Computed values

C8H14ClNO [P2_1]
functional: r2SCAN
r2SCAN gap without the coupling: 4.32 eV

LiScSeS [R3m]
functional: r2SCAN
r2SCAN gap without the coupling: 1.55 eV

InCdICl2 [P2_1/m]
functional: r2SCAN
r2SCAN gap without the coupling: 2.41 eV

C7H7N3O [P21/c]
functional: r2SCAN
r2SCAN gap without the coupling: 3.36 eV

tin hexathiohypodiphosphate [Pc]
functional: r2SCAN
r2SCAN gap without the coupling: 2.38 eV

ScI2Cl [C2/m]
functional: r2SCAN
r2SCAN gap without the coupling: 2.30 eV

AuYOSe [P4/nmm]
functional: r2SCAN
r2SCAN gap without the coupling: 0.78 eV

YScSe3 [Pnma]
functional: r2SCAN
r2SCAN gap without the coupling: 1.67 eV

lithium calcium osmium oxide (Li2CaOsO6) [P2_1/c]
functional: r2SCAN
r2SCAN gap without the coupling: 1.21 eV

RbBi2(SeO3)F5 [P21/c]
functional: r2SCAN
r2SCAN gap without the coupling: 4.03 eV

ZnZrF6 [R-3]
functional: r2SCAN
r2SCAN gap without the coupling: 6.62 eV

Ca3Te2Se [Immm]
functional: r2SCAN
r2SCAN gap without the coupling: 1.93 eV

K6Br2Cl3F [C2/m]
functional: r2SCAN
r2SCAN gap without the coupling: 5.30 eV

lanthanum(III) selenate [R-3c]
functional: r2SCAN
r2SCAN gap without the coupling: 5.25 eV

YTaO4 [P21/c]
functional: r2SCAN
r2SCAN gap without the coupling: 3.27 eV
expt.: YTaO4 (phase not stated): optical gap = 5.0 eV (luminescence excitation spectrum)

GeTeSe [P1]
functional: r2SCAN
r2SCAN gap without the coupling: 0.46 eV